Si(100)-2×1:H, with a single H on every dimer atom, reaction HfI4 → HfI3* + I* (opening one of the surface's Si-Si bonds), A = 1.18 nm² per cell | r2SCAN+rVV10 | length of the new Hf-Si bond in the product 2.55 Å | length of the new I-Si bond in the product 2.58 Å